an α-In2Se3-type monolayer of In2Se3, at -1% biaxial strain, uniform polarization reversal at fixed lattice, at the transition state / r2SCAN+rVV10 (remark: not checked against measurements) / shortest In-Se distance (In with 4 neighbors): 2.53 Å / longest In-Se distance (In with 4 neighbors): 2.65 Å / shortest In-Se distance (In with 6 neighbors): 2.63 Å / longest In-Se distance (In with 6 neighbors): 3.09 Å